First-principles data

Formula & Symmetry & System & Method & Remark & Result \\
\hline
rutile TiO2 & P42/mnm & Rh-for-Ti substitution, charge +2, spin 3/2, about C2 symmetry, nucleus: O with 1 Rh at 1.97 Å and 2 Ti at 1.97 to 1.98 Å, 1.97 Å from the atom with the most spin, mean of 2 alike & r2SCAN on HSE06 geometries & the ground state is unsure & quadrupole coupling eQVzz/h of ¹⁷O -5.89 MHz; net spin on the atom (in its Voronoi cell) 0.043 electrons \\
α-quartz SiO2 & P3221 & Ga on Si's site next to interstitial Li, charge +1, spin 1/2, about C1 symmetry, nucleus: O with 2 Si at 1.59 to 1.64 Å, 2.52 Å from the atom with the most spin & r2SCAN on HSE06 geometries & HSE06, which gave the structure, may spread the hole too far & quadrupole coupling eQVzz/h of ¹⁷O -4.30 MHz; net spin on the atom (in its Voronoi cell) 0.097 electrons \\
hafnon (HfSiO4) & - & Ti-vacancy pair (Ti_Hf–V_O), charge +1, spin 1/2, about Cs symmetry, nucleus: O with 1 Si at 1.62 Å, 1 Hf at 2.09 Å and 1 Ti at 2.16 Å, 2.16 Å from the atom with the most spin, mean of 2 alike & DD-PBE0 on HSE06 geometries & the sign means little, as η is near 1 & quadrupole coupling eQVzz/h of ¹⁷O -2.78 MHz \\
MgO & - & B-Li pair (B_Mg–Li_Mg), charge -1, spin 1/2, about Cs symmetry, nucleus: O with 5 Mg at 1.96 to 2.05 Å, 2.8 Å from the atom with the most spin, mean of 2 alike & r2SCAN on HSE06 geometries & - & quadrupole coupling eQVzz/h of ¹⁷O 1.59 MHz; net spin on the atom (in its Voronoi cell) 0.038 electrons \\
monoclinic HfO2 & P21/c & Lu on Hf's site next to Sc on Hf's site, charge -1, spin 1/2, about C1 symmetry, nucleus: O with 2 Hf at 2.00 to 2.09 Å and 1 Lu at 2.14 Å, 2.88 Å from the atom with the most spin & r2SCAN on HSE06 geometries & this charge is never the stable one & quadrupole coupling eQVzz/h of ¹⁷O 1.13 MHz; net spin on the atom (in its Voronoi cell) 0.033 electrons \\
tetragonal SrTiO3 & I4/mcm & Co-for-Ti substitution, charge 0, spin 1/2, about C1 symmetry, nucleus: O with 1 Ti at 1.92 Å, 1 Co at 1.94 Å and 4 Sr at 2.67 to 2.78 Å, 1.94 Å from the atom with the most spin & r2SCAN on HSE06 geometries & some of the distortion may be the host's own & quadrupole coupling eQVzz/h of ¹⁷O -4.68 MHz; net spin on the atom (in its Voronoi cell) 0.019 electrons \\
bixbyite In2O3 & Ia-3 & Mo-N pair (Mo_In–N_O), charge +1, spin 1/2, on the In site with 6 O at a mean 2.19 Å, about C1 symmetry, nucleus: O with 1 Mo at 2.00 Å and 3 In at 2.27 Å, 2.0 Å from the atom with the most spin & r2SCAN on HSE06 geometries & - & quadrupole coupling eQVzz/h of ¹⁷O 1.98 MHz; net spin on the atom (in its Voronoi cell) 0.050 electrons \\
rutile GeO2 & - & Tc-for-Ge substitution, charge +2, spin 1/2, about D2h symmetry, nucleus: O with 3 Ge at 1.88 to 1.93 Å, 3.33 Å from the atom with the most spin, mean of 4 alike & r2SCAN on HSE06 geometries & - & quadrupole coupling eQVzz/h of ¹⁷O 7.68 MHz; net spin on the atom (in its Voronoi cell) 0.000 electrons \\
monoclinic ZrO2 & P21/c & Y on Zr's site next to a vacancy of O, charge 0, spin 1/2, on the O site with 3 Zr at a mean 2.09 Å, about C1 symmetry, nucleus: O with 2 Zr at 2.03 to 2.07 Å and 1 Y at 2.24 Å, 3.67 Å from the atom with the most spin & r2SCAN on HSE06 geometries & - & quadrupole coupling eQVzz/h of ¹⁷O 1.32 MHz; net spin on the atom (in its Voronoi cell) 0.028 electrons \\
ZnO & - & Ir-for-Zn substitution, charge +2, spin 1/2, about Cs symmetry, nucleus: O with 4 Zn at 1.94 to 1.98 Å, 3.93 Å from the atom with the most spin & PBEsol on HSE06 geometries & sensitive to the k-mesh & quadrupole coupling eQVzz/h of ¹⁷O 0.18 MHz; net spin on the atom (in its Voronoi cell) 0.011 electrons \\
ordered Hf0.5Zr0.5O2 & Pc & Ga-Ta pair (Ga_Hf–Ta_Hf), polar orthorhombic phase, Hf and Zr in alternate (001) planes, charge +1, spin 1/2, about C1 symmetry, nucleus: O with 1 Hf at 2.03 Å, 1 Ga at 2.04 Å and 1 Zr at 2.16 Å, 2.53 Å from the atom with the most spin & r2SCAN on HSE06 geometries & a lower, rearranged state exists & quadrupole coupling eQVzz/h of ¹⁷O -2.11 MHz; net spin on the atom (in its Voronoi cell) 0.135 electrons \\
β-Ga2O3 & - & Mo-for-Ga substitution, charge +2, spin 1/2, on the Ga site with 6 O at a mean 2.00 Å, about Cs symmetry, nucleus: O with 1 Mo at 1.91 Å and 2 Ga at 1.93 Å, 1.91 Å from the atom with the most spin & r2SCAN on HSE06 geometries & - & quadrupole coupling eQVzz/h of ¹⁷O 3.63 MHz; net spin on the atom (in its Voronoi cell) -0.014 electrons \\